{"compound": "GaS on SnS2", "method": "HSE06 with r²SCAN's spin-orbit shift", "computed Eg(SnS₂) [eV]": 2.46, "computed Eg(GaS) [eV]": 3.30}
{"compound": "NbGe₂(101̄0) [P6₂22] on an AlAs(110) [F4̄3m] substrate", "method": "r²SCAN+rVV10", "minimum interfacial distance [angstrom]": 2.47, "potential step due to the interface dipole [eV]": -0.887}
{"compound": "TiPbBa₂O₆", "space_group": "Fm3̄m, No. 225", "method": "DFT-r2SCAN", "B0 [GPa]": 151}
{"compound": "Zn(0001) [P6₃/mmc] on a NdPdBi(110) [F4̄3m] substrate", "method": "r²SCAN+rVV10", "remark": "this method failed a lab check: work of separation", "work of separation [J m⁻²]": 1.41}
{"compound": "Zr₅Ge₃(101̄0) [P6₃/mcm] on a ZnSe(110) [F4̄3m] substrate", "method": "r²SCAN+rVV10", "remark": "this method failed a lab check: work of separation", "work of separation [J m⁻²]": 2.11}
{"compound": "Ni3Be2Zn2", "space_group": "I4/mmm", "system": "partner: GaN(10-10)", "method": "r²SCAN with HSE06's edges", "electron injection barrier E_CBM − EF at the junction with GaN(101̄0) (r2SCAN, HSE06-corrected band edges) [eV]": 1.50, "hole injection barrier EF − E_VBM at the junction with GaN(101̄0) (r2SCAN, HSE06-corrected band edges) [eV]": 1.70}
{"compound": "P-3m1 MgO2H2(0001) on P63/mmc MoS2(0001)", "method": "r²SCAN+rVV10 with HSE06 band edges", "valence band offset Ev(MgO₂H₂) − Ev(MoS₂) [eV]": -0.272, "conduction band offset Ec(MgO₂H₂) − Ec(MoS₂) [eV]": 4.83}
{"compound": "HfRu(110) [Pm3̄m] on a CdF₂(111) [Fm3̄m] substrate, fit 2", "method": "r²SCAN+rVV10", "remark": "this method failed a lab check: work of separation", "work of separation [J m⁻²]": 2.12}
{"compound": "monolayer In2Se3-oct stacked on monolayer HfNI", "method": "HSE06 with r²SCAN's spin-orbit shift", "remark": "unreliable, as it has next to no gap", "computed Eg(HfNI) [eV]": 1.37, "computed Eg(In₂Se₃-oct) [eV]": 1.50}
{"compound": "Sc₂O₃(100) [Ia3̄]/Y₂Ti₂O₇(100) [Fd3̄m] interface", "method": "r²SCAN+rVV10 with HSE06 band edges", "valence band offset Ev(Sc₂O₃) − Ev(Y₂Ti₂O₇) [eV]": 0.0161, "conduction band offset Ec(Sc₂O₃) − Ec(Y₂Ti₂O₇) [eV]": 1.20}
{"compound": "MoB(001) [I4₁/amd] on a KCl(100) [Fm3̄m] substrate", "method": "r²SCAN+rVV10", "minimum interfacial distance [angstrom]": 2.85, "potential step due to the interface dipole [eV]": 2.17}
{"compound": "YOF(0001)–La(001) interface", "method": "r²SCAN+rVV10", "remark": "this method failed a lab check: a work of adhesion's change between two substrates", "work of separation [J m⁻²]": 0.640, "work of adhesion (limited to the metal's work of cohesion) [J m⁻²]": 0.639, "wetting angle θ [degrees]": 104}